Calculated properties

Q: What does PBEsol on rescaled r2SCAN geometries give for an additional Cl atom in a-TiSi (averaged over cells, excluding ZPE) (remark: not checked against measurements; a site's energy may be too low, if the glass itself settled; a most stable site has a host atom moved to another place, and a lower one may have been missed; a learned potential made the glass)?
A: The ΔE_sol per atom from Cl2(g) at the lowest-energy site is -0.57 eV.

Q: What does PBEsol on rescaled r2SCAN geometries give for an additional F atom in a-Ir45Ta55 (not ZPE-corrected, lowest-energy site of one cell, surrounding Ta atoms at 2.08, 2.13 and 2.17 Å) (remark: not checked against measurements; a site's energy may be too low, if the glass itself settled; a most stable site has a host atom moved to another place, and a lower one may have been missed; the search's rougher settings may have chosen the wrong site or path; a learned potential made the glass)?
A: The ΔE_sol per atom from F2(g) at the lowest-energy site is -2.90 eV.

Task: estimate the RPBE on rescaled r2SCAN geometries result for an additional Cl atom in a-Ta75Si25 (in one cell, at the most stable site, with nearby atoms Ta 2.41, Ta 2.42, Ta 2.45, Ta 2.54, Ta 2.57, Si 2.74, Si 2.75 Å away, without zero-point energy) (remark: not checked against measurements; a most stable site has a host atom moved to another place, and a lower one may have been missed; a learned potential made the glass).
Answer: ΔE_sol per atom from Cl2(g) at the lowest-energy site 1.01 eV

Q: What does DFT-r2SCAN give for an additional H atom in a-Ru72B28 (single cell, most stable site, neighbours Ru 1.88, 1.91, 1.91, 1.97, 2.29 Å, no ZPE) (remark: this method missed its lab check on diffusion barriers; a learned potential made the glass)?
A: The ΔE_sol per atom from H2(g) at the lowest-energy site is 0.16 eV.

Task: estimate the DFT-r2SCAN result for an additional B atom in a-Ta4N5 (in one cell, at the most stable site, with nearby atoms N 1.45, N 1.49, N 1.50, Ta 2.61, Ta 2.71, Ta 2.97, Ta 2.99 Å away, without zero-point energy) (remark: not checked against measurements; a most stable site has a host atom moved to another place, and a lower one may have been missed; a learned potential made the glass).
Answer: ΔE_sol per atom at the most stable site, referenced to α-B (rhombohedral) -0.43 eV

Q: What does RPBE on rescaled r2SCAN geometries give for an additional C atom in a-Ta75Si25 (in a single cell, at the most stable site, nearest Ta atoms at 2.11, 2.12, 2.19, 2.21, 2.29, 2.31 Å, bare DFT energy without ZPE) (remark: not checked against measurements; a learned potential made the glass)?
A: The solution energy at the most stable site per atom, relative to diamond is -1.49 eV.

Task: estimate the PBEsol on rescaled r2SCAN geometries result for an additional O atom in a-Ta4N5 (not ZPE-corrected, lowest-energy site of one cell, surrounding Ta atoms at 1.95, 2.15 and 2.36 Å) (remark: not checked against measurements; a most stable site has a host atom moved to another place, and a lower one may have been missed; a learned potential made the glass).
Answer: solution energy E_sol at the lowest-energy site (per atom, referenced to triplet O2 gas) -4.24 eV

Task: estimate the PBEsol on rescaled r2SCAN geometries result for an extra C atom in amorphous Ti35Al15N50 (in one cell, at the most stable site, with nearby atoms Ti 2.04, Al 2.07, Ti 2.13, Ti 2.14, Ti 2.24, Ti 2.25 Å away, without zero-point energy) (remark: not checked against measurements; a most stable site has a host atom moved to another place, and a lower one may have been missed; a learned potential made the glass).
Answer: solution energy at the most stable site per atom, relative to diamond -0.20 eV

Task: estimate the DFT-r2SCAN result for an additional O atom in a-W39Si23N38 (single periodic cell, energetically preferred site, surrounded by Si at 1.69 Å, Si at 1.70 Å, W at 2.31 Å, static energies without ZPE) (remark: not checked against measurements; a most stable site has a host atom moved to another place, and a lower one may have been missed; a learned potential made the glass).
Answer: solution energy E_sol at the lowest-energy site (per atom, referenced to triplet O2 gas) -3.59 eV

Q: What does PBEsol on rescaled r2SCAN geometries give for an additional N atom in a-Ir45Ta55 (in a single cell, at the most stable site, nearest Ta atoms at 2.07, 2.08, 2.16, 2.21, 2.29, 2.42 Å, bare DFT energy without ZPE) (remark: not checked against measurements; a learned potential made the glass)?
A: The ΔE_sol per atom from N2(g) at the lowest-energy site is -2.29 eV.

Task: estimate the RPBE on rescaled r2SCAN geometries result for an additional Cl atom in a-Ti37Al27C36 (single cell, most stable site, neighbours Ti 2.46, 2.54, 2.57, 2.75, 2.95 Å, no ZPE) (remark: not checked against measurements; a site's energy may be too low, if the glass itself settled; a most stable site has a host atom moved to another place, and a lower one may have been missed; a learned potential made the glass).
Answer: ΔE_sol per atom from Cl2(g) at the lowest-energy site 0.08 eV

Task: estimate the RPBE on rescaled r2SCAN geometries result for an additional F atom in a-Ta50N32O18 (single periodic cell, energetically preferred site, surrounded by Ta at 2.13 Å, Ta at 2.14 Å, N at 2.46 Å, static energies without ZPE) (remark: not checked against measurements; a cell of the glass isn't fully settled; a learned potential made the glass).
Answer: ΔE_sol per atom from F2(g) at the lowest-energy site -4.05 eV

Task: estimate the DFT-r2SCAN result for an additional Cl atom in a-W4N (in one cell, at the most stable site, with nearby atoms W 2.39, W 2.43, W 2.53, W 2.54, W 2.55, W 2.61, W 2.95 Å away, without zero-point energy) (remark: not checked against measurements; a most stable site has a host atom moved to another place, and a lower one may have been missed; a learned potential made the glass).
Answer: ΔE_sol per atom from Cl2(g) at the lowest-energy site 0.91 eV

Task: estimate the PBEsol on rescaled r2SCAN geometries result for an additional Cl atom in a-Ta50Si20N30 (in one cell, at the most stable site, with nearby atoms Ta 2.54, Ta 2.60, N 2.72, Ta 2.77, Ta 2.87, N 2.88, Ta 2.88, N 2.92 Å away, without zero-point energy) (remark: not checked against measurements; a site's energy may be too low, if the glass itself settled; a most stable site has a host atom moved to another place, and a lower one may have been missed; a learned potential made the glass).
Answer: ΔE_sol per atom from Cl2(g) at the lowest-energy site -0.09 eV

Q: What does DFT-r2SCAN give for an additional B atom in a-Al60Ti40 (in one cell, at the most stable site, with nearby atoms Al 2.18, Al 2.23, Ti 2.34, Ti 2.38, Ti 2.41, Al 2.42, Ti 2.42, Al 2.44 Å away, without zero-point energy) (remark: not checked against measurements; a site's energy may be too low, if the glass itself settled; a most stable site has a host atom moved to another place, and a lower one may have been missed; a learned potential made the glass)?
A: The ΔE_sol per atom at the most stable site, referenced to α-B (rhombohedral) is -1.02 eV.

Q: What does DFT-r2SCAN give for an additional B atom in a-TiSi (averaged over cells, excluding ZPE) (remark: not checked against measurements; a learned potential made the glass)?
A: The ΔE_sol per atom at the most stable site, referenced to α-B (rhombohedral) is -0.75 eV.

Task: estimate the RPBE on rescaled r2SCAN geometries result for an additional S atom in a-Ta4N5 (in one cell, at the most stable site, with nearby atoms Ta 2.45, Ta 2.47, Ta 2.53, Ta 2.54, Ta 2.62, N 2.77 Å away, without zero-point energy) (remark: not checked against measurements; a most stable site has a host atom moved to another place, and a lower one may have been missed; a learned potential made the glass).
Answer: solution energy E_sol at the lowest-energy site (per atom, referenced to triplet S2 gas) -1.83 eV

Task: estimate the PBEsol on rescaled r2SCAN geometries result for an additional O atom in a-Ni50Zr50 (in a single cell, at the most stable site, nearest Zr atoms at 2.25, 2.32, 2.33, 2.33, 2.33, 2.35 Å, bare DFT energy without ZPE) (remark: not checked against measurements; a site's energy may be too low, if the glass itself settled; a most stable site has a host atom moved to another place, and a lower one may have been missed; a learned potential made the glass).
Answer: solution energy E_sol at the lowest-energy site (per atom, referenced to triplet O2 gas) -5.33 eV

Task: estimate the DFT-r2SCAN result for an additional B atom in a-Ta36Si14N50 (averaged over cells, excluding ZPE) (remark: not checked against measurements; the glass itself settled at a site, which makes this unsure; a most stable site has a host atom moved to another place, and a lower one may have been missed; a learned potential made the glass).
Answer: ΔE_sol per atom at the most stable site, referenced to α-B (rhombohedral) -0.41 eV

Task: estimate the RPBE on rescaled r2SCAN geometries result for an additional S atom in a-TaN (in one cell, at the most stable site, with nearby atoms Ta 2.49, Ta 2.56, Ta 2.56, Ta 2.57, Ta 2.58, N 2.84, N 2.86, Ta 3.13 Å away, without zero-point energy) (remark: not checked against measurements; a cell of the glass isn't fully settled; a most stable site has a host atom moved to another place, and a lower one may have been missed; a learned potential made the glass).
Answer: solution energy E_sol at the lowest-energy site (per atom, referenced to triplet S2 gas) -1.05 eV